{"compound": "pristine Co(0001)", "system": "bis(cyclopentadienyl)dihydridomolybdenum adsorbed, simulation cell cross-section 0.84 nm²", "method": "r2SCAN+rVV10", "remark": "crowded by its periodic images; the adsorbed molecule has a nearly broken bond", "shortest Mo–Co distance between the molecule and the surface (Mo in the molecule, Co in the surface) [angstrom]": 2.54, "shortest C–Co distance between the molecule and the surface (C in the molecule, Co in the surface) [angstrom]": 2.06, "percentage elongation of the most stretched Mo-C bond of the adsorbate [%]": 74, "Bader charge of the adsorbate [e]": -0.72}